monoclinic Sb₄As₂Se₃ (C2/m, No. 12) by SevenNet-l3i5 (machine-learned potential) (remark: doubtful: it relaxed to a cell whose proportions differ from the given one's by over 8%) => ΔH_f -0.12 eV atom⁻¹
(001)-oriented orthorhombic ScIrGa surface (Pnma, No. 62), 11.2 Å thick by DFT (r2SCAN) => specific surface energy 1.96 J/m²
rhombohedral TaIrCoAl (R3m, No. 160), point defect Co_Ir×, supercell of 32 atoms by DFT (r2SCAN) => cell spin magnetic moment 0.000 Bohr magnetons, maximum spin magnetic moment on a single atom 1.654 Bohr magnetons
BiSb3Se2Te4 (Pm) by HSE06+D3 => average bond length from Sb to its 6 closest atoms 2.988 Å, average bond length from Bi to its 6 closest atoms 3.033 Å
(001)-oriented triclinic AgCu₃In surface (P-1, No. 2), 12.1 Å thick by N12 (remark: doubtful: it includes the strain energy of another functional's geometry) => specific surface energy 1.03 J/m²
perovskite CdSnO₃, point defect Bi_Cd, sublattice concentration 1/8 by r2SCAN+rVV10 (remark: doubtful: it includes the strain energy of another functional's geometry) => energy of substitution 1.46 eV
tetragonal TaAs (I4₁md, No. 109), point defect In_Ta, sublattice concentration 1/18 by r2SCAN+rVV10 => energy of substitution 3.53 eV
trigonal Rb₂RhF₆ (P-3m1, No. 164) by hybrid DFT (HSE06) (remark: doubtful) => computed largest energy gap near the Fermi level 2.228 eV
(010)-oriented monoclinic ordered Mg₀.₅Cd₀.₅Te surface (Cm, No. 8), 4.6 Å thick by DFT (PBEsol) => ionization potential 5.68 eV
monoclinic In₂Ga₄Te₅Se (Cm, No. 8), two-dimensional crystal, 2-layer stack by rVV10 => direction-averaged hole mass m_h (harmonic mean) 1.098 m0
tetragonal Cs₂CuAuCl₂Br₄ (I4/mmm, No. 139) by DFT (PBEsol) => B_0 16 GPa
In2Al3P4Sb (R3m) by PET-MAD-S 1.6 (machine-learned potential) => G_VRH 34.12 GPa, Young's modulus (Voigt–Reuss–Hill average) 87.34 GPa, C11 115.3 GPa, C12 43.87 GPa, C13 35.83 GPa, C33 134.2 GPa
NiCuAl (Cmcm), (010) surface, 11.7 Å film by hybrid DFT (HSE06) (remark: doubtful: it includes the strain energy of another functional's geometry) => specific surface energy 2.07 J/m²
(110)-oriented cubic NbW₂Mo surface (F-43m, No. 216), 11.2 Å thick by DFT (PBEsol) (remark: doubtful) => density of electronic states g(E) within roughly 0.2 eV on either side of the Fermi level 0.679 states/eV per atom
monoclinic CaNi₃Sb₂ (C2/m, No. 12) by DFT (PBEsol) => Debye temperature (elastic) 254.3 K
(110)-oriented tetragonal Nb₅Mo₄Co surface (P4/mmm, No. 123), 4.5 Å thick by hybrid DFT (HSE06) (remark: doubtful) => density of electronic states g(E) within roughly 0.2 eV on either side of the Fermi level 0.911 states/eV per atom
monoclinic ordered Al₀.₅In₀.₅VO₄ (C2/m, No. 12) by revTPSS (remark: doubtful) => effective mass of electrons 4.52 m0
monoclinic Ga₆P₅As (P2, No. 3) by DFT (r2SCAN) => computed largest energy gap near the Fermi level 1.774 eV, computed gap between the highest occupied and lowest unoccupied levels 1.774 eV
ScHfRhZn (P4mm), Al substituting for Zn, 1 in 8 by r2SCAN+SOC (remark: doubtful: it includes the strain energy of another functional's geometry) => energy of substitution -0.27 eV
Gd7RuI12 (R-3) by DFT (PBEsol) (remark: doubtful) => maximum spin magnetic moment on a single atom 6.986 Bohr magnetons
orthorhombic TeO₂ (P2₁2₁2₁, No. 19), point defect Ni_Te, 12.5% Ni doping by PBEsol+DMFT => largest paramagnetic-state d-shell local moment at long times 1.879 Bohr magnetons, max. d-shell μ_inst 1.916 Bohr magnetons
(110)-oriented tetragonal Rh₄Co surface (I4/m, No. 87), 12.5 Å thick by hybrid DFT (HSE06) => density of electronic states g(E) within roughly 0.2 eV on either side of the Fermi level 0.515 states/eV per atom, degree of spin polarisation around E_F -30.49 %, maximum spin magnetic moment on a single atom 2.496 Bohr magnetons
tetragonal ordered W₀.₈Mo₀.₂ (I4/m, No. 87), point defect V_W×, supercell of 25 atoms by DFT (r2SCAN) => density of electronic states g(E) within roughly 0.4 eV on either side of the Fermi level 0.500 states/eV per atom
tetragonal Ba₂CaAu (P4/mmm, No. 123), point defect Zn_Au, sublattice concentration 1/8 by DFT (r2SCAN) => energy of substitution 1.23 eV
SnPtS4 (P-3m1), neutral S vacancy (site 1 of 4), 36-atom cell, from the pure elements by TM (remark: doubtful: it includes the strain energy of another functional's geometry) => ΔE_f 1.87 eV
trigonal Zr₃CrAl₂C₂ (P3m1, No. 156), point defect Mn_Cr, sublattice concentration 1/4 by hybrid DFT (HSE06) => energy of substitution 0.28 eV
(11-20)-oriented rhombohedral Au₃Cu surface (R-3m, No. 166), 4.3 Å thick by DFT (PBEsol) => density of electronic states g(E) within roughly 0.2 eV on either side of the Fermi level 0.310 states/eV per atom
monoclinic Ti₃Ni₂Si₄ (C2/m, No. 12), point defect Fe_Ni, sublattice concentration 1/8 by DFT (r2SCAN) => density of electronic states g(E) within roughly 0.4 eV on either side of the Fermi level 0.533 states/eV per atom
Ba2LaRuO6 (R-3), Ti substituting for La, 1 in 4 by optPBE-vdW (remark: not the ground state; doubtful: the moment doesn't fit the electron count, so bands are partly filled on this k-mesh) => computed gap between the highest occupied and lowest unoccupied levels 0.000 eV
rhombohedral RuIrNi₂Al₄ (R-3m, No. 166) by DFT (r2SCAN) => a-axis length 4.150 Å, c-axis lattice parameter 20.34 Å, mass per unit volume 8.517 g/cc, mean NN distance 2.530 Å, shortest interatomic contact 2.524 Å
MgScPtAu (F-43m) by DFT (PBEsol) => computed bandgap energy 0.00 eV
HfZr3S6 (C2/m), C substituting for S (site 2 of 2), 1 in 18 by hybrid DFT (HSE06) (remark: doubtful: the cells may differ in a second way, such as a distortion that only some of them made, so their differences needn't come from the stated change) => energy of substitution 2.46 eV